Computed values

crystal & system & method & remark & result \\
\hline
hydroxylated α-cristobalite SiO₂(101) (single silanols, 4.9 OH/nm²) & band of the bend of CH bonded to two C and Hf (mixed with the C-C stretch of CH bonded to two C and Hf; the highest in wavenumber of 6 such; 4 modes per cell) at the reacting site after the step O-H* + HfCp2Me2 → O-Hf(C5H5)2Me* + CH4, cell area 1.6 nm² & rev-vdW-DF2 & not checked against measurements; the product may have lower forms & IR intensity per cell with the field normal to the surface 2.9 km/mol \\
bare Ir(111) surface & N atom (in C2CoNO3; bonded to O and Co, and to Ir of the surface) of reacted Co(CO)3(NO) (split into C2CoNO3 (on Ir) and CO (on Ir)), adsorbed at an areal density of 0.98/nm² & RPBE ΔSCF on r2SCAN+rVV10 geometries & not checked against measurements; other products may be lower & N 1s BE shift (adsorbate-free surface WF added, ref. N bound to O and Co in Co(CO)₃(NO) gas) -2.70 eV \\
polar orthorhombic (Pca21) ZrO₂ with Tm on 6.25% of the cation sites and compensating vacancies on 1.56% of the O sites & zero stress, single Zr₃₀Tm₂O₆₃ SQS, single domain, axis 1 ∥ long axis, axis 3 ∥ P (fluorite reference) & HSE06 hybrid DFT & not checked against measurements & elastic stiffness coefficient c44 (Voigt notation) 83 GPa; elastic stiffness coefficient c55 (Voigt notation) 71 GPa; elastic stiffness coefficient c66 (Voigt notation) 108 GPa \\
clean niobium (110) surface & ordered monolayer of the thiol C10H5F17S (R-SH → RS* + ½ H2, R = 1H,1H,2H,2H-perfluorodecyl), grafting density 3.72 molecules/nm², 2 per simulation cell & r2SCAN+rVV10 on rev-vdW-DF2 geometries & not checked against measurements & average reaction energy per adsorbate (uncoated surface and gas as reference, negative = favourable) -3.82 eV; work function of the bare surface 4.66 eV \\
bare W(110) surface & intact adsorbed AlCl3, adsorbed at an areal density of 0.88/nm² & r2SCAN on r2SCAN+rVV10 geometries & at best metastable, as a reacted form is lower & work function Φ of the adsorbate/substrate system 5.24 eV \\
amorphous oxide with a metal composition of In:Ga:Zn = 2:1:3 & O atom (bonded to 2 Ga and 1 Zn at 1.88 to 1.96 Å), undefected host, quenched structure no. 3 & HSE06 on r2SCAN geometries & such values missed their lab check; a learned potential made the glass & C_Q (e²qQ/h) of ¹⁷O 5.21 MHz \\
H-passivated Si₀.₂₅Ge₀.₇₅(001)-2×1, except at the reaction site, pseudomorphic to Si with −3.0% in-plane strain & reaction Ge2H6(g) → GeH3* + GeH3* (dissociative adsorption) at the two atoms of one dimer (bare Si and bare Si), 2.36 nm² surface cell & rev-vdW-DF2//r2SCAN+rVV10 & r2SCAN+rVV10 missed its lab check on barriers; a lower path may exist; one random arrangement of the alloy & activation barrier relative to the adsorbed state 0.62 eV; ΔE‡ measured from the infinitely separated reactants 0.12 eV; reverse reaction barrier 2.46 eV; overall activation energy, largest rise from any state to a later one 0.62 eV \\
amorphous oxide with a metal composition of In:Ga:Zn = 1:1:2 & O atom (neighbours Zn at 1.88 Å (which has 3 O), Zn at 1.93 Å (5 O), Zn at 1.94 Å (4 O); 3.32 Å from the defect) at an O vacancy (charge 0; the missing O was bonded to 2 In and 2 Zn; nearest metals Zn at 1.7 Å, In at 2.0 Å, In at 2.1 Å, Zn at 2.4 Å and In at 3.2 Å), spectrum broadened by 1 eV, photon energies calibrated using the experimental ZnO peak & r2SCAN with a full core hole & such values missed their lab check; a learned potential made the glass & photon energy at which the O K-edge absorption cross section first reaches 0.25 Mb 531.69 eV; centre of gravity of the oxygen K-edge X-ray absorption spectrum over 528–548 eV 538.57 eV; oxygen K-edge absorption peak energy (1st of 3 peaks) 534.7 eV; energy of the 2nd of 3 peaks in the O K-edge XANES 537.6 eV; O K-edge absorption peak energy (3rd of 3 peaks) 542.8 eV \\